{"formula": "cubic ScN (100) with a hexagonal TaB2 (10-12) overlayer", "xc": "r²SCAN+rVV10", "remark": "this method failed a lab check: work of separation", "separation work [J/m²]": 2.99}
{"formula": "monoclinic YTaO4 (001) with a cubic GaAs (110) overlayer", "xc": "r²SCAN+rVV10", "separation work [J/m²]": 0.574, "shortest interatomic distance across the interface [Å]": 1.93, "interface dipole (ID) [eV]": 0.546}